Simulation summary

W3Ti2Si2C7 in R3m (+1% uniaxial strain along [0001]) was studied in DFT-r2SCAN, where its atomic volume equals 12.3 A^3/atom.